When the (101) surface of MgHf2Ir3 (P4/mmm) (12.0 Å film) is calculated with LDA (remark: doubtful: it includes the strain energy of another functional's geometry), the surface energy γ is 2.86 J/m².